Within PET-OMat-S (machine-learned potential), Pt3Al5 [C2/m, #12] is found to have a lowest optical phonon at the zone centre (negative if imaginary) of 39.19 cm⁻¹.
K5HBr4 [R-3m, #166] was studied in PET-MAD-S 1.6 (machine-learned potential), where its lowest optical phonon at the zone centre (negative if imaginary) equals 34.59 cm⁻¹.
Within CHGNet 0.3.0+D3(BJ) (machine-learned potential), carbon dioxide (CO2) [Pbcn, #60] (at 4.5 GPa) is found to have a lowest optical phonon at the zone centre (negative if imaginary) of 57.23 cm⁻¹.
Within GGA-PBEsol, VCrIr6 [P4/mmm, #123] is found to have a lowest optical phonon at the zone centre (negative if imaginary) of 107.7 cm⁻¹.
C10H5FN2 [P-1, #2] (at 1.5 GPa) was studied in rVV10, where its lowest optical phonon at the zone centre (negative if imaginary) equals 53.21 cm⁻¹.
MgRuCo2C [P4/mmm, #123] was studied in LDA (remark: doubtful), where its lowest optical phonon at the zone centre (negative if imaginary) equals 117.0 cm⁻¹.
V3FeAl2C2 [P3m1] was studied in PET-OMat-S (machine-learned potential), where its lowest optical phonon at the zone centre (negative if imaginary) equals 96.68 cm⁻¹.
Within PET-OMAD-S (machine-learned potential), LuHgSn2 [P4/nmm, #129] is found to have a lowest optical phonon at the zone centre (negative if imaginary) of 36.89 cm⁻¹.
Within PET-OMat-S (machine-learned potential), Fe3Ir4Si [I4/mmm, #139] (remark: not the ground state) is found to have a lowest optical phonon at the zone centre (negative if imaginary) of 58.70 cm⁻¹.
C6H4ClNO2 [P1, #1] (at 6 GPa) was studied in HSE06+D3(BJ), where its lowest optical phonon at the zone centre (negative if imaginary) equals 97.33 cm⁻¹.
AlGa [Cmcm, #63] (on the lattice of AlSb) was studied in LDA, where its lowest optical phonon at the zone centre (negative if imaginary) equals -45.78 cm⁻¹.
TiCoCuZn [F-43m, #216] was studied in PET-OMat-S (machine-learned potential), where its lowest optical phonon at the zone centre (negative if imaginary) equals 138.7 cm⁻¹.
Within r²SCAN, RbMgAuTe2 [I-4m2, #119] is found to have a lowest optical phonon at the zone centre (negative if imaginary) of -27.89 cm⁻¹.
Within PET-OMat-S (machine-learned potential), NbCr5Mo6 [Immm, #71] is found to have a lowest optical phonon at the zone centre (negative if imaginary) of 135.8 cm⁻¹.
ScGaN2 [R-3m] (on the lattice of InGaN2) was studied in GGA-PBEsol, where its lowest optical phonon at the zone centre (negative if imaginary) equals 89.22 cm⁻¹.
Within MACE-MPA-0 (machine-learned potential), YMn2Al2 [I4/mmm] (remark: not the ground state) is found to have a lowest optical phonon at the zone centre (negative if imaginary) of 86.89 cm⁻¹.
Within r²SCAN+D3(BJ), xenon difluoride (XeF2) [I4/mmm, #139] (at 2 GPa) is found to have a lowest optical phonon at the zone centre (negative if imaginary) of 146.5 cm⁻¹.
Zr3B2 [P4/mbm, #127] was studied in HSE, where its lowest optical phonon at the zone centre (negative if imaginary) equals 67.57 cm⁻¹.
Within SevenNet-l3i5 (machine-learned potential), Cu2CdIn2Se5 [Cm, #8] is found to have a lowest optical phonon at the zone centre (negative if imaginary) of 36.38 cm⁻¹.
Within MACE-MPA-0 (machine-learned potential), CoCu4 [P42/m, #84] is found to have a lowest optical phonon at the zone centre (negative if imaginary) of 113.9 cm⁻¹.
Within GGA-PBEsol, MgLuCu2 [P4/mmm, #123] is found to have a lowest optical phonon at the zone centre (negative if imaginary) of 111.4 cm⁻¹.
Mn3Al2Sn [Cmmm] was studied in PET-OMat-S (machine-learned potential), where its lowest optical phonon at the zone centre (negative if imaginary) equals 137.8 cm⁻¹.
Within r²SCAN, Ti2NiF9 [P-3m1, #164] (remark: doubtful) is found to have a lowest optical phonon at the zone centre (negative if imaginary) of -557.0 cm⁻¹.
NbPbAs [P4/nmm, #129] was studied in SevenNet-l3i5 (machine-learned potential), where its lowest optical phonon at the zone centre (negative if imaginary) equals 31.05 cm⁻¹.
Zn4Ag3 [I4/mmm, #139] was studied in PET-OMAD-S (machine-learned potential) (remark: doubtful: it relaxed to a cell whose proportions differ from the given one's by over 8%), where its lowest optical phonon at the zone centre (negative if imaginary) equals 67.21 cm⁻¹.
Within MACE-MPA-0 (machine-learned potential), NiCuPTe2 [Cmc21, #36] is found to have a lowest optical phonon at the zone centre (negative if imaginary) of 20.32 cm⁻¹.
Within PET-OMat-S (machine-learned potential), AuCuIn2 [P-6m2] is found to have a lowest optical phonon at the zone centre (negative if imaginary) of 44.06 cm⁻¹.
Within PET-OMAD-S (machine-learned potential), Ge2SnSiP4 [I-4, #82] is found to have a lowest optical phonon at the zone centre (negative if imaginary) of 63.81 cm⁻¹.
SrCaMgH6 [P3m1] was studied in N12, where its lowest optical phonon at the zone centre (negative if imaginary) equals -363.1 cm⁻¹, its mean electronic relative permittivity equals 5.081, its long-wavelength refractive index (mean over directions) equals 2.254 and its birefringence (extraordinary less ordinary index) equals 0.044.
Within SevenNet-l3i5 (machine-learned potential), Ti2Ni2Au [P4/mbm] is found to have a lowest optical phonon at the zone centre (negative if imaginary) of 43.57 cm⁻¹.
Within GGA-PBEsol, Nb3Pt2 [P63/mmc] is found to have a lowest optical phonon at the zone centre (negative if imaginary) of 56.03 cm⁻¹.
BaPbSeTe [R3m, #160] was studied in PET-MAD-S 1.6 (machine-learned potential), where its lowest optical phonon at the zone centre (negative if imaginary) equals 39.50 cm⁻¹.